Calculated properties

## OH-terminated amorphous SiO₂ (4.1 OH nm⁻²), reaction O-H* + Ru(tmm)(CO)3 → O-Ru(CO)3(tmm·H)* (Ru(tmm)(CO)3 = tricarbonyl(trimethylenemethane)ruthenium) at a full inhibitor layer of phenol (bound by phenol + OH* → C6H5O* + H2O; 4.1 per nm²), less one molecule per cell,, 1.45 nm² supercell, gas pressure 10 Pa
transition-state theory on optB88-vdW//r2SCAN+rVV10 results
remark: not checked against measurements; from a constrained structure, not a true saddle; one patch of a glass that a learned potential made; the product can fall back, so it assumes a further step that takes 1 s; the slab has a lower form; with estimated vibrations
log₁₀ of the net reaction rate per surface site (s⁻¹) at 150 °C, side reactions ignored: -27.9
log₁₀ of the net reaction rate per surface site (s⁻¹) at 250 °C, side reactions ignored: -25.3
log₁₀ of the net reaction rate per surface site (s⁻¹) at 350 °C, side reactions ignored: -23.5

## a-HfO₂ surface covered with fluorine at 6.7 atoms/nm², reaction [C2H6N]* + MoO2Cl2 → Cl* + [C2H6N]MoO2Cl at a full inhibitor layer of (dimethylamino)trimethylsilane (bound by SiMe3(NMe2) + F* → C2H6N* + SiC3H9F; 2.5 per nm²), 1.19 nm² supercell, gas pressure 10 Pa
transition-state theory on optB88-vdW//r2SCAN+rVV10 results
remark: not checked against measurements; from a constrained structure, not a true saddle; one patch of a glass that a learned potential made; the slab has a lower form; with estimated vibrations
log₁₀ of the net reaction rate per surface site (s⁻¹) at 250 °C, side reactions ignored: -1.2
log₁₀ of the net reaction rate per surface site (s⁻¹) at 400 °C, side reactions ignored: -1.1
log₁₀ of the net reaction rate per surface site (s⁻¹) at 550 °C, side reactions ignored: -1.1

## Ru (0001), bare, reaction [C6H5S]* + Hf(NMe2)4 → NMe2* + [C6H5S]Hf(NMe2)3* (Hf(NMe2)4 = tetrakis(dimethylamido)hafnium) at a full inhibitor layer of benzenethiol (bound by PhSH → C6H5S* + ½ H2; 1.9 per nm²), 1.57 nm² supercell, gas pressure 10 Pa
transition-state theory on r2SCAN+rVV10 results
remark: not checked against measurements; from a constrained structure, not a true saddle; the product can fall back, so it assumes a further step that takes 1 s; with estimated vibrations
log₁₀ of the net reaction rate per surface site (s⁻¹) at 150 °C, side reactions ignored: -16.9
log₁₀ of the net reaction rate per surface site (s⁻¹) at 250 °C, side reactions ignored: -17.5
log₁₀ of the net reaction rate per surface site (s⁻¹) at 350 °C, side reactions ignored: -17.8

## bare TiN(100), reaction Ru(chd)(CO)3 → C9H7O3Ru* + H* (by C-H scission, on the surface's metal atoms; Ru(chd)(CO)3 = tricarbonyl(1,3-cyclohexadiene)ruthenium) at a full inhibitor layer of aniline (bound by aniline → C6H6N* + ½ H2; 4.5 per nm²), less one molecule per cell,, 1.78 nm² cell, gas at 10 Pa
transition-state theory on r2SCAN+rVV10 results
remark: not checked against measurements; assumes that the H is carried off; from a constrained structure, not a true saddle; other bonds change too; with estimated vibrations
log₁₀ of the net reaction rate per surface site (s⁻¹) at 150 °C, side reactions ignored: -22.4
log₁₀ of the net reaction rate per surface site (s⁻¹) at 250 °C, side reactions ignored: -18.5
log₁₀ of the net reaction rate per surface site (s⁻¹) at 350 °C, side reactions ignored: -15.8

## W (110), bare, reaction [C4H9S]* + SiH2(NEt2)2 → NEt2* + [C4H9S]SiH2(NEt2) (SiH2(NEt2)2 = bis(diethylamino)silane) at a full inhibitor layer of butanethiol (bound by BuSH → C4H9S* + ½ H2; 6.1 per nm²), 1.48 nm² supercell, gas pressure 10 Pa
transition-state theory on rev-vdW-DF2//r2SCAN+rVV10 results
remark: not checked against measurements; from a constrained structure, not a true saddle; the final products' energy is unknown; with estimated vibrations
log₁₀ of the net reaction rate per surface site (s⁻¹) at 150 °C, side reactions ignored: -112.5
log₁₀ of the net reaction rate per surface site (s⁻¹) at 250 °C, side reactions ignored: -91.6
log₁₀ of the net reaction rate per surface site (s⁻¹) at 350 °C, side reactions ignored: -77.5

## bare Cu(111), reaction [C4H9S]* + HfCp(OMe)3 → OMe* + [C4H9S]Hf(C5H5)(OMe)2 (HfCp(OMe)3 = (cyclopentadienyl)trimethoxohafnium) at a full inhibitor layer of butanethiol (bound by BuSH → C4H9S* + ½ H2; 6.1 per nm²), 1.48 nm² cell, gas at 10 Pa
transition-state theory on optB88-vdW//r2SCAN+rVV10 results
remark: not checked against measurements; a surface atom is drawn up, over an unknown barrier; an inhibitor lifts off the surface, over an unknown barrier; from a constrained structure, not a true saddle; the final products' energy is unknown; with estimated vibrations
log₁₀ of the net reaction rate per surface site (s⁻¹) at 150 °C, side reactions ignored: -37.3
log₁₀ of the net reaction rate per surface site (s⁻¹) at 250 °C, side reactions ignored: -31.0
log₁₀ of the net reaction rate per surface site (s⁻¹) at 350 °C, side reactions ignored: -26.6

## amorphous Si3N4 with 4.3 NH2 and 4.3 NH per nm², reaction N-H* + APTES → N-Si(OEt)2(C3H8N)* + EtOH (APTES = (3-aminopropyl)triethoxysilane), 1.16 nm² cell, gas at 10 Pa
transition-state theory on ωB97M-V//r2SCAN+rVV10 results
remark: r2SCAN+rVV10 missed its lab check on sticking probabilities; a higher saddle may lie on the way; an unconfirmed saddle; an upper limit; crowded by its periodic images; from a constrained structure, not a true saddle; its edge-sharing tetrahedra may be unusually reactive; one patch of a glass that a learned potential made; the slab has a lower form; with estimated vibrations
log₁₀ of the net reaction rate per surface site (s⁻¹) at 150 °C, side reactions ignored: -6.6
log₁₀ of the net reaction rate per surface site (s⁻¹) at 250 °C, side reactions ignored: -6.2
log₁₀ of the net reaction rate per surface site (s⁻¹) at 350 °C, side reactions ignored: -5.9
log₁₀ of the net reaction rate per surface site (s⁻¹) at 450 °C, side reactions ignored: -5.7